MACE-MPA-0 (machine-learned potential) run on tetragonal AuK₂RbO (No. 123) (remark: doubtful: the cell and its end members may not have kept one structure) finished: excess enthalpy over a mechanical mixture of Pm3̄m K₃AuO and Pm3̄m Rb₃AuO = 3.966 meV atom⁻¹